Crystal  Space group  System  Theory  Result
B19 TiAu  Pmma  +1% biaxial strain in the (001) plane  PBEsol  lowest optical phonon at the zone centre (negative if imaginary) 74.42 cm⁻¹
InBrI2  Cm, #8  -  PET-OMAD-S+D3(BJ) (machine-learned potential)  lowest optical phonon at the zone centre (negative if imaginary) 32.41 cm⁻¹
La2Rh4NiPdB2  I4/mmm, #139  +3% strain along the [001] axis, no transverse cell relaxation  MACE-MPA-0 (machine-learned potential)  lowest optical phonon at the zone centre (negative if imaginary) -27.59 cm⁻¹
gamma′-trinickel aluminide  Pm-3m, #221  (110) biaxial strain, ε = +1.2%  HISS  lowest optical phonon at the zone centre (negative if imaginary) 213.5 cm⁻¹
Ca2SCl2  R-3m  -  PET-OMat-S+D3(BJ) (machine-learned potential)  lowest optical phonon at the zone centre (negative if imaginary) 91.77 cm⁻¹; mean lattice thermal conductivity at 300 K 5.604 W/(m K); lattice thermal conductivity across the c axis at 300 K 7.663 W/(m K); lattice thermal conductivity along the c axis at 300 K 1.484 W/(m K); mean lattice thermal conductivity at 300 K with a single isotope of each element 5.721 W/(m K)
TaMoSi  Cmcm, #63  -  PBEsol  lowest optical phonon at the zone centre (negative if imaginary) 102.3 cm⁻¹
Cd2GeSe4  I-42m  +2.4% biaxial strain in the (001) plane, other dimensions held  PBEsol  lowest optical phonon at the zone centre (negative if imaginary) 50.17 cm⁻¹; mean electronic relative permittivity 7.103; long-wavelength refractive index (mean over directions) 2.665
Cu2ScAlSe4  I-42m  -  PBEsol  lowest optical phonon at the zone centre (negative if imaginary) 45.83 cm⁻¹
2H-tantalum disulfide  -  (0001) biaxial strain, ε = -3%  HSE06+D3(BJ)  lowest optical phonon at the zone centre (negative if imaginary) 36.59 cm⁻¹
TiCuZnAl  Pmmm, #47  -  vdW-DF-C09  lowest optical phonon at the zone centre (negative if imaginary) 138.9 cm⁻¹
HgZn4Se3Te2  Imm2, #44  -  Stillinger-Weber (force field)  lowest optical phonon at the zone centre (negative if imaginary) 43.41 cm⁻¹
BaSrZnP2  Cmc21, #36  -  r²SCAN  lowest optical phonon at the zone centre (negative if imaginary) 61.80 cm⁻¹
Cd2STe  Pmn21, #31  -  r2SCAN+rVV10  lowest optical phonon at the zone centre (negative if imaginary) 31.18 cm⁻¹
Sc3Ga2N5  R-3m, #166  -  r²SCAN  lowest optical phonon at the zone centre (negative if imaginary) 91.88 cm⁻¹; lattice thermal conductivity across the c axis at 300 K 10.31 W/(m K)
TlIn3H4Se4  P1  on the lattice of TlIn3H4S4  rVV10  lowest optical phonon at the zone centre (negative if imaginary) 32.84 cm⁻¹
Ba2ZnGe  Fm-3m, #225  at the lattice parameters of Ba2ZnSn  r²SCAN  lowest optical phonon at the zone centre (negative if imaginary) 52.45 cm⁻¹
Mg3Sr3As4P2  P-62m  -  MACE-MPA-0 (machine-learned potential)  lowest optical phonon at the zone centre (negative if imaginary) 71.86 cm⁻¹
Nb2GaC (niobium gallium carbide)  R3m, #160  -  r²SCAN  lowest optical phonon at the zone centre (negative if imaginary) 113.0 cm⁻¹
MgS (magnesium sulfide)  P63mc, #186  -  r²SCAN  lowest optical phonon at the zone centre (negative if imaginary) 47.45 cm⁻¹; mean lattice thermal conductivity at 300 K 28.66 W/(m K); lattice thermal conductivity across the c axis at 300 K 31.86 W/(m K); lattice thermal conductivity along the c axis at 300 K 22.27 W/(m K); mean lattice thermal conductivity at 300 K with a single isotope of each element 30.28 W/(m K)
CaLaCu4  Imm2  -  PET-OMat-S (machine-learned potential)  lowest optical phonon at the zone centre (negative if imaginary) 67.65 cm⁻¹
FeCoNi2  P4/mmm, #123  (001) biaxial strain, ε = +2%  HSE06  lowest optical phonon at the zone centre (negative if imaginary) 195.9 cm⁻¹
Li2Cu  P4/mmm  -  PBEsol  lowest optical phonon at the zone centre (negative if imaginary) 62.35 cm⁻¹
Li3Zn  I4/mmm, #139  at the lattice parameters of Pd3Zn  PBEsol  lowest optical phonon at the zone centre (negative if imaginary) 193.9 cm⁻¹
PdCu7  Fm-3m, #225  -  EAM (force field)  lowest optical phonon at the zone centre (negative if imaginary) 76.99 cm⁻¹
Al4BNPAs3  Cm, #8  -  PET-MAD-S 1.6 (machine-learned potential)  lowest optical phonon at the zone centre (negative if imaginary) -558.5 cm⁻¹
monoclinic Cu2GeS3  Cc  +1.5% biaxial strain in the (010) plane, other dimensions held  PET-OMat-S (machine-learned potential)  lowest optical phonon at the zone centre (negative if imaginary) 60.34 cm⁻¹
gamma-cesium lead iodide  Pnma, #62  -  MACE-MPA-0 (machine-learned potential)  lowest optical phonon at the zone centre (negative if imaginary) 14.78 cm⁻¹
GaSb3As4  P-3m1, #164  at the lattice parameters of GaAl3As4  PBEsol  lowest optical phonon at the zone centre (negative if imaginary) 69.29 cm⁻¹
Sn4SiGe3  Cm, #8  +1% axial strain in the [001] direction  r²SCAN  lowest optical phonon at the zone centre (negative if imaginary) 41.39 cm⁻¹
Nb5Mo  Cmmm, #65  -  r²SCAN  lowest optical phonon at the zone centre (negative if imaginary) 120.7 cm⁻¹
MgRh2CuB  P4/mmm, #123  -  HSE06  lowest optical phonon at the zone centre (negative if imaginary) 83.00 cm⁻¹
ZnPd3  I4/mmm  -  PET-OMat-S (machine-learned potential)  lowest optical phonon at the zone centre (negative if imaginary) 122.1 cm⁻¹